Task: estimate the r²SCAN result for Ti2AuGa2 (No. 127).
Answer: mean Bader effective charge Q_B of Ti 1.31 e, mean Bader effective charge Q_B of Au -1.39 e and mean Bader effective charge Q_B of Ga -0.62 e

Q: What does HSE give for C15H15F2NO3 (No. 2)?
A: The computed bandgap is 3.76 eV.

Task: estimate the r²SCAN result for RhPdZn6 (No. 69).
Answer: unscreened Drude ħω_p 6.28 eV, minimum principal-axis bare plasma energy ħω_p,min 5.76 eV, ħω of the lowest plasmon 13.38 eV, −ε′/ε″ (633 nm) 0.99, solar-weighted absorptance of an optically thick sample 27 % and visible light transmittance of a 10 nm film 31 %

Task: estimate the r²SCAN result for BiCmO3 (No. 12).
Answer: m_e* 0.51 m_e

Task: estimate the r²SCAN result for CaPd6Si4 (No. 187) (remark: metallic, and in good metals electrons carry most of the heat).
Answer: bulk-to-shear modulus ratio 3.04, longitudinal wave velocity 5.46 km s⁻¹, sound velocity v_T (shear mode) 2.61 km s⁻¹, average sound speed v_avg 2.94 km s⁻¹, Debye temperature T_D 352 K and glass limit of κ_lat 0.96 W/mK

Q: What does r2SCAN+rVV10 give for ZnSn2Br6 (C2/c)?
A: The mean Bader effective charge Q_B of Zn is 1.04 e, the mean Bader effective charge Q_B of Sn is 1.16 e and the mean Bader effective charge Q_B of Br is -0.56 e.

Q: What does r²SCAN give for Hf6Co5Ru (Immm)?
A: The unscreened plasma frequency is 3.59 eV, the RMS Fermi velocity is 4.30 ×10⁵ m/s, the ρ·λ is 17.6 ×10⁻¹⁶ Ω m², the minimum unscreened plasma frequency is 3.26 eV, the highest plasma frequency ω_p in any direction is 3.85 eV and the resistivity–mean free path product along the best axis is 15.4 ×10⁻¹⁶ Ω m².

Q: What does r²SCAN give for Sc4MgHf2 (R-3m)?
A: The elastic constant C11 is 125 GPa, the elastic constant C12 is 45.9 GPa, the elastic constant C13 is 27.7 GPa, the elastic constant C33 is 134 GPa, the elastic constant C44 is 38.2 GPa and the elastic constant C14 is 5.3 GPa.

Q: What does HSE give for KIrHCl6 (No. 1)?
A: The largest sphere-integrated Ir moment magnitude is 0.55 μB.

Q: What does r2SCAN+rVV10 give for AuVTe4 (No. 10)?
A: The N(E_F) including spin-orbit coupling is 0.43 per eV per atom.

Q: What does r2SCAN+rVV10 give for NaInGeS4 (Cmcm)?
A: The ΔE(VB1–VB2) is 0.03 eV.

Q: What does r²SCAN give for Zr8Cu3Ag (No. 123)?
A: The R(450 nm) is 63 %, the R(550 nm) is 57 %, the R(633 nm) is 56 % and the R(650 nm) is 57 %.